First-principles data

- N1 Sr4 Te2 (space group I4/mmm): r2SCAN+rVV10 formation energy per atom -1.39 eV per atom
- PbAm2Si2S8 (space group Cc): DFT-r2SCAN onset of opposite-spin states below the top of the valence band 0.21 eV, conduction band edge splitting ΔE$_{c}$ between spin channels 2.62 eV
- C$_{14}$H$_{8}$N$_{2}$O$_{6}$U (space group P$\bar{1}$): r2SCAN+rVV10 G 12.8 GPa, tensile modulus 33.1 GPa, Poisson ratio 0.29, D$_{calc}$ 2.68 g/cm3, bulk modulus 13.6 GPa, elastic anisotropy index Aᵁ 23
- Ni1 Se3 Ta1 (space group P2$_{1}$/m): r2SCAN+rVV10 formation energy per atom -0.63 eV per atom